DFT results

r2SCAN+rVV10 run on Pm-3m TbMg (100) on an I-42m Cu2ZnGeSe4 (001) substrate finished: shortest interatomic distance across the interface = 2.68 Å, potential step due to the interface dipole = -1.55 eV
r2SCAN+rVV10 run on Pm-3m ThTe (100) on an I4/mmm Ca4Bi2O (001) substrate finished: shortest interatomic distance across the interface = 3.29 Å, potential step due to the interface dipole = 1.31 eV
r2SCAN+rVV10 run on Fm-3m PtIn2 (111) on a Fm-3m Rb2O (111) substrate finished: shortest interatomic distance across the interface = 2.33 Å, potential step due to the interface dipole = 4.24 eV
r2SCAN+rVV10 run on Im-3m Mo (110) on a P-31m BaSb2O6 (10-11) substrate finished: shortest interatomic distance across the interface = 2.07 Å, potential step due to the interface dipole = 0.718 eV
r2SCAN+rVV10 run on Pm-3m TbMg (111) on a P63/mmc Ti3SiC2 (0001) substrate finished: shortest interatomic distance across the interface = 2.72 Å, contact potential difference Φ(film) − Φ(substrate) = -2.33 eV
r2SCAN+rVV10 run on Cmcm YSi (111) on a Fddd Ag2SO4 (011) substrate, lattice match 2 finished: shortest interatomic distance across the interface = 2.35 Å, potential step due to the interface dipole = -0.341 eV
r2SCAN+rVV10 run on Pm-3m ScAl3 (100) on a C2/c V2Se9 (110) substrate finished: shortest interatomic distance across the interface = 2.44 Å, potential step due to the interface dipole = -1.13 eV
r2SCAN+rVV10 run on Im-3m Mo (110) on a P21/c Ca3WO6 (001) substrate, lattice match 3 finished: shortest interatomic distance across the interface = 2.01 Å, potential step due to the interface dipole = 1.44 eV